{"compound": "ZrAuAg", "space_group": "I4mm", "method": "DFT-PBEsol", "E_form [eV/atom]": -0.4}
{"compound": "CoFePdNi", "space_group": "P2/m", "method": "DFT (r2SCAN)", "remark": "doubtful: the cell isn't fully relaxed", "E_form [eV/atom]": 0.0}
{"compound": "Sn2GeSe6", "space_group": "R-3", "method": "DFT (LDA)", "remark": "doubtful: it includes the strain energy of another functional's geometry", "E_form [eV/atom]": -0.3}
{"compound": "Cd2FeO3Cl", "space_group": "P4/nmm", "method": "optB88-vdW", "remark": "doubtful: it includes the strain energy of another functional's geometry", "E_form [eV/atom]": -1.4}
{"compound": "Si3C2Ge", "space_group": "C222", "method": "PET-OMAD-S (machine-learned potential)", "E_form [eV/atom]": 0.2}
{"compound": "CaTaO2", "space_group": "C2/m", "method": "DFT (LDA)", "remark": "doubtful: it includes the strain energy of another functional's geometry", "E_form [eV/atom]": -2.4}
{"compound": "PdF2-type nickel difluoride", "space_group": "Pa-3", "method": "DFT-PBEsol", "E_form [eV/atom]": -1.6, "expt.": "NiF2 (P42/mnm): formation enthalpy = -651.4 kJ/mol (298 K)"}
{"compound": "BaAgLiSe2", "space_group": "Cmme", "method": "DFT (r2SCAN)", "E_form [eV/atom]": -1.3}
{"compound": "Ti3VSe8", "space_group": "P-3m1", "method": "rev-vdW-DF2", "E_form [eV/atom]": -1.0}
{"compound": "Hg2MgZn3S6", "space_group": "Pm", "method": "DFT-PBEsol", "E_form [eV/atom]": -0.7}
{"compound": "PtSSe", "space_group": "P63mc", "method": "r2SCAN+rVV10", "E_form [eV/atom]": -0.5}
{"compound": "BaCaMg4Sb4", "space_group": "Cmmm", "method": "PET-OMAD-S (machine-learned potential)", "E_form [eV/atom]": -0.7}
{"compound": "Cs2TlScCl6", "space_group": "P4/mmm", "method": "rSCAN", "remark": "doubtful: it includes the strain energy of another functional's geometry", "E_form [eV/atom]": -2.0}
{"compound": "IrPt2PdSi4", "space_group": "Pm", "method": "DFT-PBEsol", "E_form [eV/atom]": -0.7}
{"compound": "WPdNi6", "space_group": "P4/mmm", "method": "r2SCAN-L", "remark": "doubtful: it includes the strain energy of another functional's geometry", "E_form [eV/atom]": 0.0}
{"compound": "HfZrNbSb", "space_group": "I4/mmm", "method": "SevenNet-l3i5 (machine-learned potential)", "E_form [eV/atom]": -0.3}
{"compound": "Y2CoIr2Rh", "space_group": "C2/m", "method": "hybrid DFT (HSE06)", "E_form [eV/atom]": -0.6}
{"compound": "InSH", "space_group": "Pm", "method": "HSE06+D3(BJ)", "remark": "doubtful: it includes the strain energy of another functional's geometry", "E_form [eV/atom]": -0.4}
{"compound": "Cd3Hg4S3Se4", "space_group": "R3m", "method": "DFT-PBEsol", "E_form [eV/atom]": -0.3}
{"compound": "Pb5SSe2Te2", "space_group": "R-3m", "system": "R-3m atomic arrangement with 43% mixed pairs", "method": "DFT (r2SCAN)", "E_form [eV/atom]": -0.6}
{"compound": "ZrMo3Se6Te2", "space_group": "P3m1", "method": "MACE-MPA-0 (machine-learned potential)", "remark": "doubtful: it includes the strain energy of another functional's geometry", "E_form [eV/atom]": -0.5}
{"compound": "NbWRu2Rh2", "space_group": "Imm2", "method": "TM", "remark": "doubtful: it includes the strain energy of another functional's geometry", "E_form [eV/atom]": 0.1}
{"compound": "BaZnGa2Cd", "space_group": "I-4m2", "method": "SOGGA", "E_form [eV/atom]": -0.3}
{"compound": "Zn2Si2As3P", "space_group": "C2", "method": "vdW-DF-cx", "E_form [eV/atom]": -0.2}